| formula | symmetry | method | mean distance from Ca to its 6 nearest neighbours [Å] |
|---|---|---|---|
| orthorhombic CdMgCa<sub>3</sub>O<sub>5</sub> | #44 | GGA-PBEsol | 2.345 |